First-principles data

rev-vdW-DF2 run on ALD surface step Rh(CH2CHCH2)3* + O* → Rh(CH2CHCH2)2(CH2CHCH)* + OH* on Rh(211) with 7.9 nm⁻² of preadsorbed O, slab area 1.78 × 10⁻¹⁴ cm² per cell (remark: this method missed its lab check on clean surfaces' barriers; the layer rearranges into a higher form than its reference, and a lower one may exist; the barrier may be far too high, as the path may not begin at the reactant's lowest pose) finished: activation energy relative to the separately adsorbed reactants = 1.32 eV
transition-state theory on r2SCAN+rVV10 run on amorphous La2Si2O7, reaction La-O + CH3OH → La-OCH3 + H-O of one molecule with one La-O bond, at one 2.36 Å bond picked for a low transition state, with the attacked La bonded to 6 O, and the leaving O to 1 Si and 2 La at angles of 101° and 165° to the bond (remark: not checked against measurements; a learned potential made the glass; other bonds change too; the search is unsure in glasses with a metal; no tunnelling or back reaction) finished: log10 of the first-order rate constant in s⁻¹ at 400 °C for a molecule adjacent to the bond = 9.6, log10 of the reaction rate per bond in s⁻¹ at 400 °C, in equilibrium with the gas at 1 bar = 7.2, log10 of the first-order rate constant in s⁻¹ at 900 °C for a molecule adjacent to the bond = 10.8, log10 of the reaction rate per bond in s⁻¹ at 900 °C, in equilibrium with the gas at 1 bar = 5.5
r2SCAN+rVV10 run on BP on WSSe in AbA Ba stacking, WSSe ordered Se-W-S from the bottom, registry given bottom first, anions in caps, strained to a shared lattice constant a (remark: not checked against measurements) finished: van der Waals gap (distance between facing atomic planes) = 3.544 angstrom, change in electrostatic potential from the bottom vacuum to the top vacuum = -664.5 mV, interlayer C-mode frequency (rigid-layer approximation) = 11.6 cm⁻¹, layer-breathing phonon frequency with the layers treated as rigid = 50.2 cm⁻¹, interlayer charge transfer (electrons moved from the lower to the upper layer) = -3.52 ×10¹² cm⁻²
PBEsol on HSE06 geometries run on zinc-blende GaAs (space group F-43m), Ga on As's site next to Si on As's site, charge +1, spin 1, about Cs symmetry, nucleus: Ga with 3 Ga at 2.55 to 2.59 Å, part of the defect and with the most spin (remark: the ground state is unsure; a mean over unlike nuclei or directions; not a gapped ground state in this method; the isotropic part lacks core polarization) finished: Fermi contact term for ⁶⁹Ga = -40.1 MHz, b(⁶⁹Ga) (axial hf term, A∥ = a + 2b) = -30.1 MHz
rev-vdW-DF2 with HSE06 band edges run on rock-salt PbSe, Te_{Se} defect, Δμi = 0 for all elements, relative to the elemental phases (remark: not checked against measurements) finished: defect formation energy E^f for a mid-gap Fermi level = 0.52 eV, thermodynamically stable charge state at EF = E_VBM + Eg/2 = 0.00 e
optB88-vdW//rev-vdW-DF2 run on fragmentation of adsorbed CH3NC(CH2)N into CH2CN and CH3N adspecies on Al-terminated NiAl(100) (remark: the same calculation in rev-vdW-DF2 missed its lab check) finished: transition-state energy relative to the adsorbed reactant = 1.15 eV
DFT (r2SCAN) run on wurtzite GaN (space group P63mc), B on Ga's site next to interstitial N, charge 0, Cs symmetry, local vibrational mode: the 6th highest of 10, mostly of atoms other than the defect's N and B, in a phonon gap (remark: its lab check passed, but had no case like this) finished: ω_harm = 481 cm⁻¹, harmonic wavenumber ν̃ after ¹¹B → ¹⁰B isotope substitution of the defect boron atom = 483 cm⁻¹, harmonic LVM frequency (¹⁵N instead of ¹⁴N on one atom 1.36 Å away from the defect nitrogen) = 476 cm⁻¹
r2SCAN+rVV10 run on otherwise H-covered Ge(001)-2×1, reaction SnCl2(g) → SnCl2* (addition to dangling bonds; the Sn atom bridges the two sites) at the two atoms of one dimer (bare Ge and bare Ge), 2.56 nm² cell (remark: not checked against measurements; one of the step's bonds has already formed) finished: E_ads of the unreacted molecule (negative = bound) = -1.89 eV